DFT results

Calculations on Nb5Te2 (space group I4/mmm, tetragonal) with rev-vdW-DF2 yield a mean atomic volume of 21.0 A^3/atom.
Calculations on AgAsSe (space group Pnma, orthorhombic) with r2SCAN+rVV10 yield a mean atomic volume of 25.1 A^3/atom.
Calculations on CaV4O6 (space group P21/m, monoclinic) with r2SCAN+U yield a mean atomic volume of 10.5 A^3/atom.
Calculations on Sc2CoCuSn2 (space group P3m1) with PBEsol yield a mean atomic volume of 17.9 A^3/atom.
With r2SCAN, we obtain for TmZn3 (space group Pnma, orthorhombic) a mean atomic volume of 17.4 A^3/atom.
With r2SCAN, we obtain for chalcopyrite BeSnP2 a mean atomic volume of 19.9 A^3/atom.
Calculations on HgCdTe2 (space group R3m) with HSE06 yield a mean atomic volume of 35.3 A^3/atom.
With r2SCAN+rVV10, we obtain for Li5TaO5 (space group C2/m, monoclinic) a mean atomic volume of 9.6 A^3/atom.